Computed values

A neutral hafnium-on-nickel antisite (14-fold site) in HfNi₃Ge₂ (P6₃/mmc) (36-atom host supercell, chemical potentials taken from the elemental phases) was studied in r²SCAN+rVV10, where its formation energy equals 0.54 eV.